DFT results

compound  system  theory  remark  result
an isolated pair of neutral Ca and La atoms  lowest electronic state found, relative to the separate atoms  scalar-relativistic r2SCAN  not checked against measurements; r2SCAN's free La atom has a configuration that isn't the lowest in CCSD(T)  V(r = 1.6 Å) 18.82 eV; V(r = 1.8 Å) 8.774 eV; V(r = 2 Å) 3.795 eV; V(r = 2.2 Å) 1.472 eV; V(r = 2.4 Å) 0.391 eV; V(r = 2.6 Å) -0.261 eV
an isolated pair of neutral Li and Ba atoms  lowest electronic state found, relative to the separate atoms  scalar-relativistic LDA  not checked against measurements  V(r = 1.4 Å) 11.45 eV; V(r = 1.5 Å) 8.072 eV; V(r = 1.6 Å) 5.729 eV; V(r = 1.8 Å) 3.019 eV; V(r = 2 Å) 1.752 eV; V(r = 2.2 Å) 1.135 eV
Mn + Rb system (two neutral atoms in free space)  pair energy minus the sum of the isolated-atom energies, lowest state found  scalar-relativistic MP2  not checked against measurements  V(r = 1.4 Å) 21.40 eV; V(r = 1.8 Å) 6.104 eV; V(r = 2.6 Å) 1.359 eV; V(r = 2.8 Å) 0.791 eV; V(r = 3 Å) 0.414 eV; V(r = 3.25 Å) 0.139 eV
Br + Os system (two neutral atoms in free space)  pair energy minus the sum of the isolated-atom energies, lowest state found  scalar-relativistic r2SCAN  not checked against measurements; lacks spin-orbit coupling, which matters here  V(r = 1.1 Å) 133.4 eV; V(r = 1.2 Å) 83.35 eV; V(r = 1.3 Å) 51.95 eV; V(r = 1.4 Å) 31.97 eV; V(r = 1.5 Å) 19.12 eV; V(r = 1.6 Å) 10.44 eV